Simulation summary

Formula, Space group, Method, Theoretical Eg (direct) [eV]
O6 Se1 Te1, No. 148, evGW0@r2SCAN, 3.054